First-principles data

Q: What does r²SCAN molecular dynamics give for the recoil ejection of Hf from the surface of aminated monoclinic HfO2(001), with 3.8 bridging NH2 and 3.8 bridging OH per nm² (kick along the outward normal to the Hf atom, which has 5 Hf-O and 1 Hf-N bonds to the surface and lies 2.15 Å below the highest atom, 1.06 nm² cell at 0 K, one trajectory after a recoil of 12.29 eV, the departing fragment being the kicked atoms with any ligands that hung on them, less any that have broken away) (remark: may be off, as the trajectory didn't conserve energy well)?
A: The kinetic energy of the departing fragment along the normal (at 14.8 fs) is 9.86 eV, the kinetic energy of the departing fragment along the normal (at 31.3 fs) is 7.01 eV, the kinetic energy of the departing fragment along the normal (at 50.8 fs) is 4.95 eV, the kinetic energy of the departing fragment along the normal (at 76.3 fs) is 2.74 eV, the kinetic energy of the departing fragment along the normal (at 109.3 fs) is 1.92 eV and the kinetic energy of the departing fragment along the normal (at 154.3 fs) is 1.12 eV.

Q: What does r²SCAN molecular dynamics give for the recoil ejection of AlF from the surface of fluorinated α-Al₂O₃ (11̄02) with terminal and bridging F coverages of 8.2 and 8.2 nm⁻² (21.16 eV recoil along the outward surface normal applied to AlF as a unit, bridging ligands included, 5 Al-O and 2 F-Al surface bonds, Al 3.19 Å beneath the topmost atom, 1.22 nm² supercell, T = 0 K, single MD trajectory, fragment taken as the kicked atoms with any ligands carried along, less any that detached)?
A: The kinetic energy of the departing fragment along the normal (at 5.82 fs) is 18.25 eV, the kinetic energy of the departing fragment along the normal (at 12.35 fs) is 12.91 eV, the kinetic energy of the departing fragment along the normal (at 20 fs) is 8.79 eV, the kinetic energy of the departing fragment along the normal (at 28.07 fs) is 6.96 eV, the kinetic energy of the departing fragment along the normal (at 37.5 fs) is 6.11 eV and the kinetic energy of the departing fragment along the normal (at 47.71 fs) is 5.14 eV.